Simulation summary

According to r²SCAN, the S_i defect in Ti2V2C3 (C2/m, #12) has an interstitial sulfur binding energy of 0.03 eV, a change in cell volume induced by one extra sulfur atom of 11.7 Å^3 and a change in total magnetization of the cell upon insertion of one S atom of 0.00 μB. According to r²SCAN, interstitial S in Y5ZrN6 (C2/m) (remark: with one N atom pushed out of its site, with the framework broken) has an interstitial sulfur binding energy of -1.98 eV. At the r²SCAN level, interstitial S in BaCu8P4 (I4/m) shows an interstitial sulfur binding energy of -1.10 eV, a change in cell volume induced by one extra sulfur atom of 24.9 Å^3 and a change in total magnetization of the cell upon insertion of one S atom of 0.00 μB. At the r²SCAN level, the S_i defect in Hf2BBi (P63/mmc, #194) shows an interstitial sulfur binding energy of -1.06 eV, a change in cell volume induced by one extra sulfur atom of 25.3 Å^3 and a change in total magnetization of the cell upon insertion of one S atom of 0.00 μB. At the r²SCAN level, the S_i defect in Hf3GeN (Cmcm, #63) (remark: with one N atom pushed out of its site, with the framework broken) shows an interstitial sulfur binding energy of -0.36 eV. At the r²SCAN level, the S_i defect in Y4C7 (P21/c, #14) shows an interstitial sulfur binding energy of -0.60 eV, a change in cell volume induced by one extra sulfur atom of 23.5 Å^3 and a change in total magnetization of the cell upon insertion of one S atom of 0.00 μB. According to r²SCAN+rVV10, the S_i defect in HgCdTe2 (P-4m2, #115) has an interstitial sulfur binding energy of -0.87 eV, a change in cell volume induced by one extra sulfur atom of 7.6 Å^3 and a change in total magnetization of the cell upon insertion of one S atom of 0.00 μB. At the r²SCAN level, the S_i defect in RbFe2P2 (I4/mmm, #139) shows an interstitial sulfur binding energy of 0.07 eV, a change in cell volume induced by one extra sulfur atom of 27.2 Å^3 and a change in total magnetization of the cell upon insertion of one S atom of 0.00 μB.